DFT results

| formula | space group | system | functional | remark | surface energy γ [J/m^2] |
|---|---|---|---|---|---|
| CuAlGe | F-43m | (110) surface, 10.1 Å film | LDA | doubtful: it includes the strain energy of another functional's geometry | 1.23 |
| Fe2Ge | I4/mmm | (110) surface, 10.8 Å film | r²SCAN+rVV10 | doubtful: it includes the strain energy of another functional's geometry | 1.29 |
| Rh4CoAl5 | P4/mmm | (110) surface, 8.3 Å film | PBEsol | - | 2.15 |
| TaRh2Al | I4/mmm | (100) surface, 8.1 Å film | LDA | doubtful: it includes the strain energy of another functional's geometry | 2.67 |
| La3RhAu | Cmcm | (110) surface, 11.7 Å film | r²SCAN | - | 0.90 |
| Ta8Pt | I4/mmm | (100) surface, 9.6 Å film | EAM (force field) | - | 2.48 |
| TiNb4Mo5 | P4/mmm | (110) surface, 9.0 Å film | PBEsol | - | 2.70 |
| Pt4Zn3Ga | I4/mmm | (100) surface, 8.0 Å film | HSE06 | doubtful: it includes the strain energy of another functional's geometry | 1.62 |